Simulation summary

bare monoclinic ZrO2(-111), recoil ejection of Zr from the surface, kick along the outward normal to the Zr atom, which has 6 Zr-O bonds to the surface and lies 0.90 Å below the highest atom, 1.33 nm² cell at 0 K, one trajectory after a recoil of 18.23 eV, the departing fragment being the kicked atoms with any ligands that hung on them, less any that have broken away; r²SCAN molecular dynamics; maximum restoring force on the departing fragment 8.44 eV/Å; upward displacement of the departing fragment at the peak retarding force 5.16 angstrom